Crystal, Space group, System, Theory, Remark, ΔEf [eV]
Bi2O2S, I4/mmm, "neutral S vacancy, 25-atom cell, from the pure elements", MACE-MPA-0+D3(BJ) (machine-learned potential), -, 2.49
tetragonal ScAlN2, "P4/mmm, No. 123", "neutral nitrogen interstitial (N_{i}), vs. pure elements, 32 atoms/cell", GGA-PBEsol, -, 1.54
rhombohedral NaLiNb2O6, "R3, No. 146", "neutral lithium vacancy (V_{Li}), vs. pure elements, 40 atoms/cell", PET-OMat-S (machine-learned potential), -, 3.88
cassiterite (SnO2), -, "neutral hydrogen interstitial defect (H_{i}), Sn-rich limit, 24-atom supercell", GGA-PBE, -, 0.45
Ga2AsSb, R3m, "neutral As-on-Sb antisite (site 1 of 2), 32-atom cell, from the pure elements", GGA-PBEsol, -, -0.39
cubic NbCo2, "Fd-3m, No. 227", "neutral niobium vacancy (V_{Nb}), Co-rich limit, 24-atom supercell", SevenNet-0 (machine-learned potential), -, 1.66
hexagonal TaWS4, "P-6m2, No. 187", "neutral tungsten vacancy (V_{W}), vs. pure elements, 24 atoms/cell", r2SCAN+D3(BJ), -, 6.43
La2ReO5, P4/n, "neutral O vacancy (site 3 of 4), 32-atom cell, from the pure elements", MACE-MPA-0 (machine-learned potential), -, 4.51
trigonal WMo3S4Se4, "P3m1, No. 156", "neutral selenium-on-molybdenum antisite (Se_{Mo}) (next to 6 S), vs. pure elements, 36 atoms/cell", optB88-vdW, doubtful: it includes the strain energy of another functional's geometry, 6.15
YHg, Pm-3m, "neutral O interstitial, 32-atom cell, Y-rich", SevenNet-0 (machine-learned potential), -, -3.00
orthorhombic Cu2InAl3, "Fmm2, No. 42", "neutral indium-on-copper antisite (In_{Cu}), vs. pure elements, 36 atoms/cell", PET-MAD-S 1.6 (machine-learned potential), -, 1.78
monoclinic Cu3Al4, "C2/m, No. 12", "neutral aluminum vacancy (V_{Al}) (next to 7 Al and 5 Cu), Al-rich limit, 35-atom supercell", r²SCAN, doubtful: it includes the strain energy of another functional's geometry, 0.75